Vanadium (V, which isn't a vacancy) on Zr's site in monoclinic ZrO2 [P21/c] (charge -1, spin 1, about C1 symmetry, nucleus: O with 3 Zr at 2.13 to 2.26 Å and 1 V at 2.19 Å, 2.19 Å from the atom with the most spin) was studied in hybrid DFT (HSE06), where its ¹⁷O Fermi contact term equals 1.99 MHz, its anisotropic ¹⁷O hyperfine coupling constant b (A∥ = a + 2b) equals 0.95 MHz, its electric quadrupole interaction constant eQV_zz/h of O-17 equals -1.00 MHz, its nuclear quadrupole coupling asymmetry η equals 0.72, its atomic spin population (Voronoi partitioning) equals 0.013 electrons and its s-orbital spin population in the atom's PAW sphere equals -0.001 electrons.